Calculated properties

With DFT (PBEsol), we obtain for TiInTlF₆(010) (space group Cm) (9.1 Å film) a specific surface energy of 0.10 J/m2.
Calculations on Al₂ZnW (space group I4̄m2) with PET-MAD-S 1.6 (machine-learned potential) yield a GH of 102.2 GPa, a VRH-averaged elastic modulus E of 252.2 GPa, a C11 of 272.6 GPa, a C12 of 141.7 GPa, a C13 of 83.36 GPa and a C33 of 266.0 GPa.
With hybrid DFT (HSE06), we obtain for a neutral W vacancy defect (site 1 of 4) in W₂TaN₃ (space group P3m1) (48-atom cell) a D(E) averaged from about 0.4 eV below to about 0.4 eV above EF of 0.348 states/eV per atom.
Calculations on the (110) surface of BeCu (space group Pm-3m) (3.8 Å film) with r²SCAN+D4 (remark: doubtful: it includes the strain energy of another functional's geometry) yield a specific surface energy of 2.09 J/m2.